First-principles data

We ran r2SCAN+rVV10 on the reaction Si-N + H2S → Si-SH + H-N of one molecule with one Si-N bond in amorphous-phase Si2N2O (at one 1.87 Å bond picked for a low transition state and for a low product, with the attacked Si bonded to 1 O and 3 N, and the leaving N to 3 Si at angles of 89° and 153° to the bond, before the molecule comes) (remark: a learned potential made the glass) and found that its net atomic charge on the attacked Si (Bader) is 3.10 e and its q_Bader(leaving N) is -2.27 e.
We ran r2SCAN+rVV10 on the reaction Si-C + H2S → Si-SH + H-C of one molecule with one Si-C bond in non-crystalline SiOCN with 11 atom % H (represented by Si40O40N18C10H14) (at one 2.03 Å bond picked for a low transition state, with the attacked Si bonded to 1 O, 1 N and 2 C, and the leaving C to 4 Si at angles of 99°, 115° and 116° to the bond, before the molecule comes) (remark: the glass is a bond-switching model) and found that its net atomic charge on the attacked Si (Bader) is 2.93 e and its q_Bader(leaving C) is -2.69 e.